Q: What does DFT-r2SCAN give for SiC4H8Br4 (space group P-421c)?
A: The E_form is -0.15 eV per atom.

Q: What does DFT-r2SCAN give for KO3 (space group I4/mcm)?
A: The E_form is -0.67 eV per atom.
Experimentally, it has a formation enthalpy of -259.4 kJ/mol (298 K).